Sc3As2Se (100) (Immm) (7.6 Å film) was studied in r2SCAN, where its E_surf equals 1.32 J m⁻². The (001) surface plane of Ca4FeO5 (calcium iron oxide) (I4/m) (9.4 Å film) was studied in PET-OMat-S (machine-learned potential), where its E_surf equals 0.62 J m⁻². Hf3PTe3 (010) (P21/m) (7.6 Å film) was studied in r2SCAN, where its E_surf equals 0.96 J m⁻². Within r2SCAN, the (001) surface plane of Ti-Ta-W compound TiTa6W5 (Immm) (13.6 Å film) is found to have an E_surf of 3.02 J m⁻². Within LDA, the (100) surface of Pt2CuGa (I4/mmm) (6.0 Å film) (remark: doubtful: it includes the strain energy of another functional's geometry) is found to have an E_surf of 2.23 J m⁻². Within r2SCAN, the (110) surface plane of Y-Sc-Ag-Zn compound YScAgZn (F-43m) (7.3 Å film) is found to have an E_surf of 1.21 J m⁻². Within HSE06, the (110) surface plane of Rb3CoH6 (rubidium cobalt hydride) (Fm-3m) (11.9 Å film) is found to have an E_surf of 0.35 J m⁻². Ca4La2As3O2 (101) (I4/mmm) (13.3 Å film) was studied in PBEsol, where its E_surf equals 0.82 J m⁻². The (001) surface plane of Ti-Ni-Cu compound TiNi2Cu (Pmmn) (13.1 Å film) was studied in HSE06 (remark: doubtful: it includes the strain energy of another functional's geometry), where its E_surf equals 2.17 J m⁻². The (110) surface plane of Nb-Au-Al compound NbAuAl (I4mm) (8.4 Å film) was studied in r2SCAN+SOC, where its E_surf equals 1.59 J m⁻². The (10-11) surface plane of AlB2 (aluminum boride) (P6/mmm) (14.2 Å film) was studied in HSE06 (remark: doubtful: it includes the strain energy of another functional's geometry), where its E_surf equals 1.59 J m⁻². Within PBEsol, the (001) surface plane of Pb2O3 (lead oxide) (P21/c) (10.8 Å film) is found to have an E_surf of 0.69 J m⁻². Within PBEsol, the (001) surface of W4AlSe8 (F-43m) (15.2 Å film) is found to have an E_surf of 0.44 J m⁻². The (110) surface plane of Sc-Ir-Al compound Sc2IrAl (P4/mmm) (11.6 Å film) was studied in r2SCAN+rVV10 (remark: doubtful: it includes the strain energy of another functional's geometry), where its E_surf equals 1.70 J m⁻². The (110) surface of alpha-PbO2-type SnO2 (Pbcn) (3.7 Å film) was studied in MACE-MPA-0 (machine-learned potential), where its E_surf equals 1.04 J m⁻². Within LDA, the (110) surface of Al2PSb (I-42d) (8.2 Å film) (remark: doubtful: it includes the strain energy of another functional's geometry) is found to have an E_surf of 0.87 J m⁻².